Calculated properties

Calculations on monoclinic CsLiMgH4 in P21/m with r2SCAN meta-GGA yield a total magnetic moment per atom of 0.00 μ_B/atom.
With r2SCAN meta-GGA, we obtain for LaNbO in P21/m a V/N of 17.7 Å^3/atom.
With r2SCAN+rVV10, we obtain for orthorhombic Hg2Te in Imm2 a density of 8.95 g/cm3, an E_compound − E_competing phases of 53 meV per atom, an energy of cohesion of 1.38 eV per atom and a DOS at the Fermi level of 0.06 per eV per atom.
With r2SCAN meta-GGA, we obtain for hexagonal YFe3Si2 (10-11) in P6/mmm an electron work function of 4.23 eV.